Calculated properties

When NaTl2LuF6 (Pmma) is calculated with hybrid DFT (HSE06), the theoretical direct band gap is 4.67 eV.
We ran hybrid DFT (HSE06) on LaAuO2(SeO4) (P-1) and found that its theoretical direct band gap is 3.56 eV.
We ran r2SCANh on Ba2ZnSe2F2 (P-4m2) and found that its theoretical band gap is 2.89 eV.
We ran DFT (r2SCAN) on Li2FeN (P6/mmm) and found that its theoretical band gap is 0.00 eV.
We ran DFT (r2SCAN) on YSc2Ir (Pnma) and found that its Bader charge on Ir is -3.36 e.
When Ni8Fe3S12 (P-31m) is calculated with DFT (r2SCAN), the maximum local moment m_max is 3.46 Bohr magnetons, the magnetisation μ0M is 0.21 T, the unsigned degree of spin polarisation at EF is 93 % and the lowest energy among non-FM spin configurations, referenced to FM is -125 meV per magnetic atom.
We ran hybrid DFT (HSE06) on CsCaBi (P4/nmm) and found that its theoretical direct band gap is 1.70 eV and its density is 4.62 g/cm³.
When Cs2HfF6 (P-3m1) is calculated with G0W0 with spin-orbit coupling, the theoretical band gap is 11.62 eV.